* (010)-oriented Sc$_4$AsTe$_4$ surface (C2/m, No. 12), 4.0 Å film: r2SCAN meta-GGA surface energy 0.64 J/m2
* Al6AsP5 (R3): DFT (PBEsol) formation energy -0.55 eV/atom
* Cs2SrZn2Se4 (C2/m), (010) surface, 8.5 Å film: DFT (PBEsol) theoretical band gap 1.41 eV
* α-anhydrous zinc sulfate, O-site As (AsO) (site 2 of 3), 6.25% As: evGW0@r²SCAN theoretical gap between filled and empty levels 3.301 eV